Computed values

m-Hf<sub>0.5</sub>Zr<sub>0.5</sub>O<sub>2</sub> (-111) slab in vacuum (P21/c, 6 cation layers), Hf and Zr on alternating cation planes, unpassivated surfaces, 2 Sc_Hf and 1 V_O per 44 Å² supercell, dopants in the first (outermost) cation layer
functional: LDA on r²SCAN+rVV10 geometries
remark: the same calculation in r2SCAN+rVV10 missed its lab check
segregation energy from the film's middle (negative if favorable): -0.726 eV per Sc

freestanding AlN thin film with (10-10) orientation and 6 cation layers derived from the wurtzite structure (P63mc), p(3×2), clean surfaces, 1 Sc on Al sites per 92 Å², dopants in the top cation layer
functional: LDA on r²SCAN+rVV10 geometries
remark: the same calculation in r2SCAN+rVV10 missed its lab check
segregation energy from the film's middle (negative if favorable): -1.008 eV per Sc